DFT results

r2SCAN with HSE06 band edges gives H_i in PtCs2C2 (P-3m1, No. 164) (at the chemical potential limit most favorable to the defect) a defect formation energy of the +1 charge state for E_F at the valence band edge of 0.82 eV, a defect formation energy of the 0 charge state for E_F at the valence band edge of 1.33 eV and a defect formation energy of the -1 charge state for E_F at the valence band edge of 2.65 eV.